DFT results

Calculations on gaseous MoF5(NiPr2)⁻ (doublet, anion of: (diisopropylamido)pentafluoromolybdenum) with ωB97X-D3(BJ) yield a shortest Mo–F bond length (central atom to ligand) of 1.886 Å, a longest center-to-ligand Mo–F distance of 1.945 Å, a Mo-N internuclear distance of 1.943 Å, a minimum bond angle θ(F–Mo–F) of 86 deg, a largest fluorine–molybdenum–fluorine bond angle of 177 deg and a smallest F–Mo–N bond angle of 90 deg.